{"compound": "monoclinic AgLa₂P₂O", "space_group": "C2/m", "method": "optB88-vdW", "calculated minimum direct band gap [eV]": 0.287}
{"compound": "tetragonal InZn₂AgSe₄", "space_group": "I4̄2m", "system": "(001) biaxial strain, ε = -3%", "method": "DFT-PBEsol", "strain energy per atom [meV atom⁻¹]": 8.486, "mean biaxial stress (tension positive) [GPa]": -1.877}